diamond cubic Si (Fd-3m), B on Si's site next to In on Si's site, in its lowest form at each charge / DD-r2SCAN (remark: the spin is unsure) / relaxation volume (charge 0) -3.6 Å³ / slope of the formation energy with tensile biaxial strain in the (001) plane (charge 0) 28 meV/% / slope of the formation energy with tensile strain under uniaxial stress along [110] (charge 0, minimum over orientations) -23 meV/% / slope of the formation energy with tensile strain under uniaxial stress along [110] (charge 0, maximum over orientations) 49 meV/%
SiO2 on Si(111) (model 2), Si dangling bond (backed by three Si, a centre of the Pb family) near the interface, 1.6 Å into the Si from interface 1 / HISS (remark: one site in one model; the same calculation in HSE06 failed its lab check) / effective correlation energy U (charge 0) 1.12 eV
the gas-phase reaction TeCl2 + H2O → TeCl(OH) + HCl / r2SCAN-D4//PBE0-D3(BJ) (remark: not checked against measurements; the saddle lies below the separated products; the barrier from the reactants' complex may be much higher) / activation enthalpy at 298 K (one step, from separated reactants) 33.4 kJ/mol
reaction Ru(dmpd)2(g) + 28 O3(g) → Ru(s) + 14 CO2(g) + 11 H2(g) + 28 O2(g), dmpd: 2,4-dimethylpentadienyl / optB88-vdW//rev-vdW-DF2 (remark: this method missed its lab check, putting depositions too far uphill) / electronic reaction energy -92.71 eV / reaction free energy with each gas at 1 bar (200 °C) -109.73 eV / reaction free energy with each gas at 1 bar (300 °C) -112.96 eV / reaction free energy with each gas at 1 bar (400 °C) -116.17 eV
m-zirconium(IV) oxide, C substituting for Zr, zero net charge, vacancy-interstitial-type complex with carbon off-center, concentration 1x10^20 cm^-3 / HSE06 (partly with r2SCAN force constants) + T-matrix and Boltzmann transport (remark: the same calculation in r2SCAN missed its lab check; the host's anharmonic force constants fit less well than usual) / mean phonon-defect scattering rate (1.5 THz) 8.3 ns⁻¹ / mean phonon-defect scattering rate (2 THz) 28 ns⁻¹ / mean phonon-defect scattering rate (3 THz) 120 ns⁻¹ / mean phonon-defect scattering rate (4 THz) 170 ns⁻¹ / mean phonon-defect scattering rate (6 THz) 210 ns⁻¹ / mean phonon-defect scattering rate (8 THz) 220 ns⁻¹
a-SiN:H with 20 at.% H (Si$_{44}$N$_{62}$H$_{26}$ model), one Ne atom, TS structure at one cell's bottleneck, ring: 6 Si and 6 N, center to nearest atom of undisturbed glass: 1.66 Å, shortest contact: Ne–H 1.96 Å / r2SCAN+rVV10 (remark: the glass is a bond-switching model) / harmonic wavenumber of the guest with the glass held still (highest mode) 400 cm-1 / harmonic wavenumber of the guest with the glass held still (2nd highest mode) 280 cm-1
free-standing (110) slab of monoclinic (P21/c) HfO$_2$ with 12 cation layers, before adsorption / one-shot HSE06 on r2SCAN+rVV10 orbitals and geometries (remark: not checked against measurements) / surface energy (mean of both faces) 1.5 J/m² / energy relative to the bulk monoclinic (P21/c) phase 298.7 meV per cation
Ir single atom on a free-standing 1H-MoSe$_2$ monolayer with a single O-for-Se substitution in the top Se layer / RPBE on r2SCAN+rVV10 geometries (remark: not checked against measurements) / barrier to pass through the sheet from its deepest site 1.65 eV
amorphous form of InGaZnO$_4$, O atom (of a hydroxyl; neighbours In at 2.12 Å (which has 6 O), In at 2.13 Å (6 O); H at 0.963 Å; 0.96 Å from the defect) at interstitial H (charge +1; as a hydroxyl; nearest metals In at 2.6 Å, In at 2.7 Å, Ga at 3.0 Å, Ga at 3.0 Å and Zn at 3.4 Å), convolved with a 1 eV broadening function, energies calibrated on the observed peak of ZnO / r2SCAN with a full core hole (remark: not checked against measurements; a learned potential made the glass) / peak cross-section of the O K-edge absorption (1st of 3 peaks) 1.28 Mb / peak cross-section of the O K-edge absorption (2nd of 3 peaks) 1.02 Mb / peak cross-section of the O K-edge absorption (3rd of 3 peaks) 0.60 Mb
gas-phase reaction Al(iPr-amd)(CH3)2 → Al(CH3CH(CH3)NC(CH2)NCH(CH3)CH3)(CH3) + CH4, iPr-amd: N,N'-diisopropylacetamidinate / r2SCAN+rVV10//PBE0-D3(BJ) (remark: the same calculation in ωB97M-V missed its lab check on main-group barriers) / activation enthalpy at 298 K (one step) 234.7 kJ/mol
gas-phase reaction cyclo[CH2CH2CH2CH2CH2] → cyclo[CH2CH2CH2CHCH] + H2 / r2SCAN+rVV10//PBE0-D3(BJ) (remark: not checked against measurements) / reaction enthalpy at 298 K 115.7 kJ/mol
α-cristobalite SiO$_2$(101) slab with single (Q3) silanols at a coverage of 4.9 nm⁻², O atom (in C3H9O3Si; bonded to O and C; accepting an H bond from O) of the adsorbed product of the step O-SiMe3* + O3 → O-SiMe2(OOOMe)* (earlier: SiMe3(NMe2) binds at O-H and loses NMe2 as HNMe2), coverage 0.61 × 10¹⁴ cm⁻² / HSE06 ΔSCF on r2SCAN+rVV10 geometries (remark: not checked against measurements; the product may have lower forms; less sure, as electrons probably drifted into a level that the hole pulls down) / core-level O 1s binding-energy shift (relative to O bonded to O in gaseous O3) -1.48 eV
HF-mediated Si–N bond cleavage in the Si(NH$_2$)F$_2$-NHSiH$_3$ cluster model of SiN_x in water, associative pathway, 3 additional explicit waters, etchant concentration 1 mol/L / ωB97M-V/SMD//B3LYP-D4 (remark: this method missed its lab check) / electronic energy of the reactant complex relative to the separated reactants -28.5 kJ/mol / electronic energy of the first transition state relative to the separated reactants (Si-F forms and 4 H transfers) -18.8 kJ/mol / electronic energy of the first intermediate relative to the separated reactants (adduct) -116.1 kJ/mol / electronic energy of the second transition state relative to the separated reactants (Si-O forms) -86.2 kJ/mol / electronic energy of the second intermediate relative to the separated reactants (adduct) -108.5 kJ/mol / electronic energy of the third transition state relative to the separated reactants (3 H transfers) -80.4 kJ/mol
β-trisilicon tetranitride, Pt substituting for Si, spin state with total moment 1 μB for defect charge -3 and 0 μB for defect charge -4 / DD-r2SCAN (remark: an unsure charge correction) / transition level above valence band (-3/-4) 4.95 eV / transition level below conduction band (-3/-4) 2.00 eV
amorphous multicomponent oxide with In, Ga and Zn cations in a mole ratio of 2:1:1, In atom (bonded to 5 O; 3.75 Å from the defect) at an O vacancy (charge 0; the missing O was bonded to 1 Ga and 2 Zn; nearest metals Ga at 1.6 Å, Zn at 1.6 Å, Zn at 2.8 Å, Zn at 3.0 Å and Zn at 3.3 Å) / r²SCAN (remark: not checked against measurements; a learned potential made the glass; with the core hole its sign may differ) / initial-state In 1s binding-energy shift (relative to its element's mean in the defect-free film) -0.03 eV / initial-state In 1s binding-energy shift (relative to the same atom without the defect) 0.02 eV
the gas-phase dissociative electron attachment e⁻ + BaH2 → BaH⁻ + H / B2GP-PLYP-D3(BJ)//ωB97X-D3(BJ) (remark: not checked against measurements) / thermochemical threshold energy at 0 K 1.56 eV
pair of neutral N and O atoms in vacuum, most stable electronic state found / scalar-relativistic r2SCAN / highest occupied orbital energy (0.05 Å apart) -6.38 eV / highest occupied orbital energy (0.07 Å apart) -6.01 eV / highest occupied orbital energy (0.1 Å apart) -5.57 eV / highest occupied orbital energy (0.125 Å apart) -5.40 eV / highest occupied orbital energy (0.15 Å apart) -5.43 eV / highest occupied orbital energy (0.2 Å apart) -5.23 eV
a single Cu adatom on Mo(110) under 3% of biaxial compression / r2SCAN+rVV10 (remark: this method missed its lab check on metal adatoms) / adsorption energy from the free atom (negative if bound) -3.738 eV
amorphous multicomponent oxide with In, Ga and Zn cations in a mole ratio of 10:1:1, O atom (bonded to 3 In; 3.80 Å from the defect) at interstitial H (charge +1; as a hydroxyl; nearest metals In at 2.5 Å, In at 2.6 Å, In at 2.8 Å, In at 2.9 Å and In at 2.9 Å) / r²SCAN (remark: such values missed their lab check; a learned potential made the glass; the structure isn't a minimum in HSE06; includes a lasting rearrangement of the glass) / quadrupole coupling C_Q of ¹⁷O -3.91 MHz / field-gradient asymmetry η 0.85
intermetallic La$_3$Pd$_4$ (R$\bar{3}$), relaxed using the r2SCAN functional / HSE / mean Fermi velocity 3.81 ×10⁵ m/s
gas-phase dissociation HfBr(NMe2)3⁺ → Hf(NMe2)3⁺ + Br / ωB97M-V//ωB97X-D3(BJ) (remark: not checked against measurements) / dissociation energy at 0 K 2.75 eV
H-transfer step from adsorbed CH$_4$ to the Ir(111) surface, CH$_4$* → CH$_3$* + H* / r2SCAN+rVV10//rev-vdW-DF2 (remark: the same calculation in rev-vdW-DF2 missed its lab check) / activation barrier from the adsorbed reactant 0.50 eV / energy of the transition state relative to the gas-phase reactant 0.31 eV
wurtzite-structure AlN with 41.7% of its cation sites occupied by Sc, (0001) film, +1% biaxial strain, one Al$_{28}$Sc$_{20}$N$_{48}$ SQS / r²SCAN (remark: not checked against measurements) / static permittivity perpendicular to c (at fixed strain) 9.94 / static permittivity along c (at fixed strain) 15.16
the reaction SiI* + H* → HI* + Si* on Si-terminated tetragonal MoSi2(112) precovered with 7.3 Si per nm², 1.24 nm² cell / optB88-vdW//rev-vdW-DF2 (remark: the same calculation in rev-vdW-DF2 missed its lab check on clean surfaces' barriers; the search may have missed a lower arrangement of the layer; only an estimate, as no saddle converged; the clean surface's value is doubtful) / energy of the transition state less that on the clean surface, both relative to the gas 1.49 eV
rutile TiO2 with 1 Bi for Ti and 1 Ta for Ti in 8 formula units, lowest arrangement found, stress-free, space group Cm, the ideal rutile cell's axes a ≤ b / PBEsol on r2SCAN+rVV10 geometries (remark: not checked against measurements) / mean Born effective charge of Ta along a 6.72 e / mean Born effective charge of Ta along b 6.72 e / mean Born effective charge of Ta along c 8.17 e / mean Born effective charge of O along a -2.87 e / mean Born effective charge of O along b -2.87 e / mean Born effective charge of O along c -3.41 e
sublimation Ti2(C6H15NSi)2(NMe2)4(s) → Ti2(C6H15NSi)2(NMe2)4(g) (C6H15NSi has SMILES CC(C)(C)[Si](C)(C)[N-2]), crystal of discrete molecules packed in P21/c, 2 f.u. in the primitive cell / PBE0-D4//rev-vdW-DF2 (remark: the same calculation in rev-vdW-DF2 missed its lab check on differences between like compounds) / static sublimation energy (no vibrations) 120.8 kJ/mol / sublimation enthalpy at 298 K 117.7 kJ/mol / D4 dispersion part of the static sublimation energy 146.8 kJ/mol
SiN adsorbed on Si-terminated C54-TiSi2(111) / rev-vdW-DF2 / net Bader charge on the adsorbate -1.40 e / work function change on adsorption (one adsorbate per 1.36 nm²) -0.01 eV / highest harmonic wavenumber of the adsorbate 681 cm-1
Si dangling bond back-bonded to two O atoms and one Si atom near the SiO$_2$/Si$_{0.75}$Ge$_{0.25}$(110) interface (Si$_{0.75}$Ge$_{0.25}$ strained to Si), 1.4 Å into the amorphous SiO2 from interface 1, total charge 0, reaction: Si-H → bare Si + H in a nearby bond / r²SCAN (remark: one path at one site in one model; the bonds that change differ from those named; the same calculation in HSE06 missed its lab check) / reaction energy (final less initial state) 2.55 eV
wurtzite Al0.75Sc0.25N with Ga on 16.7% of the cation sites, (0001) film at -2% biaxial strain, one quasi-random Al28Sc12Ga8N48 cell, uniform polarization reversal through the layered hexagonal structure / r²SCAN / spontaneous polarization (half the charge switched along c) 130.0 μC/cm²
amorphous In-Ga oxide (In:Ga = 3:1), O atom (bonded to 1 In and 2 Ga at 1.84 to 2.08 Å), defect-free, quenched sample 2 / LAK on r2SCAN geometries (remark: such values missed their lab check; a learned potential made the glass) / quadrupole coupling C_Q of ¹⁷O 5.20 MHz
bare copper(111), inhibitor layer of 1,3-diisopropylimidazol-2-ylidene (bound by IiPr → IiPr*), supercell area 1.48 nm², surface density 0.7 molecules per nm² / r2SCAN+rVV10 / mean length of the C-Cu bonds to the surface 2.00 Å / mean Bader charge of a molecule's largest adsorbed fragment 0.12 e / change in the cell's dipole moment from the uninhibited surface (positive if its positive end points outward) 1.17 e Å
gas-phase dissociative ionization e⁻ + MnCp(NH2) → MnCp + NH2⁺ + 2 e⁻ / PBE0-D3(BJ)//ωB97X-D3(BJ) (remark: not checked against measurements) / thermochemical threshold energy at 0 K 14.27 eV